Simulation summary

Calculations on the (110) face of HfZrO4 (I41/a) (5.4 Å slab) with PBEsol yield an ionization energy of 5.29 eV.